Simulation summary

Formula, Symmetry, Case, Method, Mean surface energy [J/m²], Mean tensile surface stress averaged over directions [N/m]
monoclinic Ba4 In1 Ir3 O12(110) slab, #12, "outermost layer Ba, subsurface O, 2 O, BaO and 2 O and, on the other side, outermost layer In, subsurface Ba", r2SCAN, 0.83, 0.7